First-principles data

Calculations on the elementary step cyclo[CCHCHCHCHCH]* + O* -> cyclo[CCCHCHCHCH]* + OH* on the Ru(101̄1) surface with optB88-vdW//rev-vdW-DF2 (remark: not checked against measurements) yield a reaction energy (each species adsorbed separately) of 0.36 eV.